Within rev-vdW-DF2, the (100) surface of HfSi (Pnma) (outer planes as cut: Hf/Si/Si/Hf at depths of 0.0/0.9/1.5/2.4 Å, axes: 6.9 × 3.8 × 5.2 Å) (remark: not checked against measurements) is found to have a work function of 3.3 eV. Within rev-vdW-DF2, a NiSi(1 0 1) slab (Pnma, no. 62) (outer planes as cut: Si/Si/Ni2/Ni at depths of 0.0/0.6/0.8/2.2 Å, axes: 5.2 × 3.4 × 5.6 Å) (remark: not checked against measurements) is found to have a work function of 5.1 eV. As measured, NiSi (Pnma) has a work function of 4.82 eV.